Simulation summary

Formula  Space group  Method  Transverse elastic wave velocity in the polycrystal [km s⁻¹]  θ_D from the mean sound velocity [K]
GaAlS2Se  Cm  PBEsol  2.475  289.4
Ti2FeIr2PtAl2  P-4m2  PBEsol  3.121  432.6
In4Si3GeO14  R-3m  MACE-MPA-0 (machine-learned potential)  3.752  577.5
CsRb3Pd2H8  P-4  PBEsol  1.325  159.4